Computed values

compound & space group & system & method & remark & result \\
\hline
scheelite-type LaAsO4 & - & substitutional Ge on the As site (Ge_As), 1 out of 4 & BLYP & - & net spin moment of the cell 1 μB; largest spin moment on one atom 0.166 μB \\
Cs2VBr6 & Fm-3m, no. 225 & substitutional Pb on the vanadium site (Pb_V), 1 out of 4 & hybrid DFT (HSE06) & - & net spin moment of the cell 3 μB; largest spin moment on one atom 1.100 μB \\
RuNi2Cu & Cm & Ag substituting for Cu, 1 in 9 & DFT (r2SCAN) & doubtful: two programs disagree under PBEsol & net spin moment of the cell 18.34 μB \\
ceria (CeO2) & - & substitutional Ge on the O site (Ge_O), 1 out of 32 & DFT (r2SCAN) & - & net spin moment of the cell 4 μB; largest spin moment on one atom 0.352 μB \\
Ga6N2P3As & P3m1, no. 156 & neutral vacant Ga site (Va_Ga) (next to 3 N and 1 P), supercell size: 48 atoms & r2SCAN+D4 & doubtful: the moment doesn't fit the electron count, so bands are partly filled on this k-mesh & net spin moment of the cell 1.447 μB; largest spin moment on one atom 0.541 μB \\
CeAl2Ge2 & P-3m1 & neutral Al vacancy, 30-atom cell & BEEF-vdW & - & net spin moment of the cell 6.472 μB; largest spin moment on one atom 0.944 μB \\
Ag4TiSe4 & I-42m & V substituting for Ti, 1 in 4 & DFT (r2SCAN) & - & net spin moment of the cell 1 μB; largest spin moment on one atom 1.188 μB \\
ScIn3GaN5 & R3m, no. 160 & neutral vacant In site (Va_In) (site 2 of 3), supercell size: 30 atoms & DFT (LDA) & - & net spin moment of the cell 3 μB; largest spin moment on one atom 0.693 μB \\
Hf2FeIr2CuGa2 & P-4m2, no. 115 & substitutional Zr on the Hf site (Zr_Hf), 25% Zr doping & DFT (PBEsol) & doubtful: the cells may differ in a second way, such as a distortion that only some of them made, so their differences needn't come from the stated change & net spin moment of the cell 1 μB; largest spin moment on one atom 0.671 μB \\
Sc3In3Ga2N8 & Cm, no. 8 & neutral vacant In site (Va_In) (site 2 of 3), supercell size: 48 atoms & DFT (LDA) & doubtful: the moment doesn't fit the electron count, so bands are partly filled on this k-mesh & net spin moment of the cell 1.385 μB; largest spin moment on one atom 0.419 μB \\
Sn6SiO8 & I-4m2, no. 119 & substitutional Zr on the Sn site (Zr_Sn), 1 out of 12 & vdW-DF2 & doubtful & net spin moment of the cell 0.443 μB; largest spin moment on one atom 0.070 μB \\
In7AlP7As & Pm, no. 6 & neutral vacant P site (Va_P) (site 3 of 7), supercell size: 32 atoms & DFT (PBEsol) & doubtful & net spin moment of the cell 0.139 μB; largest spin moment on one atom 0.014 μB \\
ferroelectric LiNbO3 & R3c, no. 161 & neutral vacant Nb site (Va_Nb), supercell size: 40 atoms & vdW-DF & - & net spin moment of the cell 5 μB; largest spin moment on one atom 1.077 μB \\
Sc2Zn3O6 & R3m & neutral Zn vacancy (site 2 of 3), 44-atom cell & DD-RSH-CAM & - & net spin moment of the cell 2 μB; largest spin moment on one atom 0.621 μB \\
TiSi2-type RuAl2 & - & substitutional Ti on the Ru site (Ti_Ru), 1 out of 8 & HLE17 & - & net spin moment of the cell 3.906 μB; largest spin moment on one atom 1.722 μB \\
cubic perovskite SrSiO3 & - & substitutional In on the Sr site (In_Sr), 1 out of 8 & DFT (PBEsol) & - & net spin moment of the cell 1 μB; largest spin moment on one atom 0.434 μB \\